DSH run on Ba4AsSe2Cl (#10) finished: theoretical smallest direct gap = 1.654 eV
WC run on zinc-blende GaN, -1.5% [111] uniaxial strain finished: theoretical smallest direct gap = 1.517 eV [experiment: unstrained GaN (zincblende, F-43m): band gap = 3.3 eV (0 K, direct)]
r²SCAN run on Li2Ga2Se3Te (C2), +2% biaxial strain in the (010) plane finished: lowest optical phonon at the zone centre (negative if imaginary) = 67.52 cm⁻¹, mean electronic relative permittivity = 5.739, long-wavelength refractive index (mean over directions) = 2.396
MACE-MPA-0 (machine-learned potential) run on Ti3Se5S (#157) (remark: doubtful: it includes the strain energy of another functional's geometry) finished: energy of formation = -1.15 eV per atom
HSE06 run on Rb3BAs2 (C2/c) finished: lowest optical phonon at the zone centre (negative if imaginary) = 41.27 cm⁻¹
PBEsol run on GaHg2CuS4 (#82) finished: elastic constant C44 = 34.19 GPa, Poisson's ratio (Hill average) = 0.349, longitudinal speed of sound in a polycrystal = 4.038 km/s, transverse speed of sound in a polycrystal = 1.946 km/s, elastic Debye temperature = 234.2 K
HISS run on tetragonal HfSrO3, under biaxial strain of +4.5% in the (100) plane, other dimensions fixed finished: theoretical band gap = 6.06 eV [experiment: unstrained HfSrO3 (cubic perovskite, Pm-3m): band gap = 6.1 eV]
MS-B86bl run on RhAsS (P213) finished: energy of formation = -0.61 eV per atom
PET-OMat-S (machine-learned potential) run on Th3As4 (#166) finished: bulk modulus = 69 GPa
LDA run on CsKH2I4 (I422) finished: volume = 34.7 Å³ per atom
r²SCAN run on Al2InScN4 (#115), +2.4% biaxial strain parallel to (100) finished: energy relative to the unstrained cell = 15.38 meV/atom, mean in-plane stress, positive in tension = 8.149 GPa
PBEsol run on Al3GaP3Sb (#8), -2% [010] uniaxial strain finished: energy relative to the unstrained cell = 3.202 meV/atom, uniaxial stress, positive in tension = -2.320 GPa